First-principles data

| crystal | system | theory | remark | thermochemical threshold at 0 K [eV] |
|---|---|---|---|---|
| gas-phase ion-pair formation e⁻ + AlF3(PMe3) → AlF3⁻ + PMe3⁺ + e⁻ | - | PBE0-D3(BJ)//ωB97X-D3(BJ) | not checked against measurements | 8.15 |
| Br⁺ fragment ion production via e⁻ + TaClBr3 → TaClBr2 + Br⁺ + 2e⁻ in the gas phase | - | ωB97M-V//ωB97X-D3(BJ) | not checked against measurements; a ground state's spin is unsure | 15.41 |
| polar dissociation of an isolated InOF molecule to InF⁺ and O⁻ by electron impact | - | r2SCAN-D4//ωB97X-D3(BJ) | not checked against measurements | 10.58 |
| the gas-phase ion-pair formation e⁻ + SF5Br → SF4Br⁺ (as loosely held pieces) + F⁻ + e⁻ | - | B2GP-PLYP-D3(BJ)//ωB97X-D3(BJ) | not checked against measurements | 9.35 |
| electron-capture-induced dissociation of vapor-phase Ga(NCO) into NCO and Ga⁻ | - | ωB97M-V//ωB97X-D3(BJ) | not checked against measurements; an atom's spin-orbit lowering may be too small | 4.42 |
| gas-phase dissociative electron attachment e⁻ + Ge(allyl)Me3 → Ge(allyl)Me2⁻ + CH3 | - | r2SCAN-D4//ωB97X-D3(BJ) | not checked against measurements | 1.73 |
| dissociative electron attachment to gas-phase BiOCl yielding Cl⁻ and BiO | - | B2GP-PLYP-D3(BJ)//ωB97X-D3(BJ) | not checked against measurements | -0.68 |
| gas-phase dissociative electron attachment e⁻ + Ti(NH2)2(NMe2)2 → Ti(NH2)(NMe2)2⁻ + NH2 | - | r2SCAN-D4//ωB97X-D3(BJ) | not checked against measurements; a ground state's spin is unsure | 3.80 |
| dissociative electron attachment to gas-phase GaOI yielding I⁻ and GaO | - | ωB97M-V//ωB97X-D3(BJ) | not checked against measurements | -0.55 |
| SbHI⁺ formation from gas-phase SbH2I (e⁻ + SbH2I → SbHI⁺ + H + 2e⁻) | - | ωB97M-V//ωB97X-D3(BJ) | not checked against measurements | 10.81 |
| gas-phase dissociative ionization e⁻ + Sn(OtBu)4 → Sn(OtBu)3⁺ + OtBu + 2 e⁻ | - | r2SCAN-D4//ωB97X-D3(BJ) | not checked against measurements | 9.89 |
| gas-phase dissociative electron attachment e⁻ + SiCl2(SMe2) → SiCl2⁻ + Me2S | - | ωB97M-V//ωB97X-D3(BJ) | not checked against measurements | -0.37 |
| Ni⁻ production from gas-phase NiBr by electron attachment with Br atom loss | - | ωB97M-V//ωB97X-D3(BJ) | not checked against measurements; includes a large, rough spin-orbit shift | 2.39 |
| gas-phase dissociative ionization e⁻ + GaMe2(NMe3) → GaMe(NMe3)⁺ + CH3 + 2 e⁻ | - | ωB97M-V//ωB97X-D3(BJ) | not checked against measurements | 8.04 |
| the gas-phase dissociative ionization e⁻ + Si(NSi2H6) → Si + NSi2H6⁺ (rearranged) + 2 e⁻ | - | B2GP-PLYP-D3(BJ)//ωB97X-D3(BJ) | not checked against measurements | 10.27 |
| gas-phase dissociative electron attachment e⁻ + Si(iPr)3 → Si(iPr)2 + iPr⁻ | - | ωB97M-V//ωB97X-D3(BJ) | not checked against measurements | 2.52 |
| gas-phase DI process e⁻ + CF3OCH3 → 2e⁻ + CF3⁺ + OCH3 | parent molecule: methyl trifluoromethyl ether | CCSD(T)//ωB97X-D3(BJ) | - | 13.54 |
| SiO⁺ formation from gas-phase SiOI (e⁻ + SiOI → SiO⁺ + I + 2e⁻) | - | B2GP-PLYP-D3(BJ)//ωB97X-D3(BJ) | not checked against measurements | 12.19 |
| the gas-phase dissociative ionization e⁻ + SnF4(CO) → SnF4 + CO⁺ + 2 e⁻ | - | B2GP-PLYP-D3(BJ)//ωB97X-D3(BJ) | not checked against measurements | 14.28 |
| polar dissociation of an isolated CH2FCHF2 molecule to CH2FCF2⁺ and H⁻ by electron impact | parent molecule: 1,1,2-trifluoroethane | PBE0-D3(BJ)//ωB97X-D3(BJ) | not checked against measurements | 11.84 |
| gas-phase dissociative electron attachment e⁻ + HfCpCl → HfCp + Cl⁻ | - | r2SCAN-D4//ωB97X-D3(BJ) | not checked against measurements; a ground state's spin is unsure | 2.01 |
| Si(OH)3⁺ formation from gas-phase SiH(OH)3 (e⁻ + SiH(OH)3 → Si(OH)3⁺ + H + 2e⁻) | - | ωB97M-V//ωB97X-D3(BJ) | not checked against measurements | 10.75 |
| the gas-phase ion-pair formation e⁻ + ZnH(NEtMe) → ZnH⁻ + NEtMe⁺ (rearranged) + e⁻ | - | ωB97M-V//ωB97X-D3(BJ) | not checked against measurements | 7.35 |
| the gas-phase ion-pair formation e⁻ + MoF(NH2) → Mo(NH2)⁺ + F⁻ + e⁻ | - | PBE0-D3(BJ)//ωB97X-D3(BJ) | not checked against measurements | 9.01 |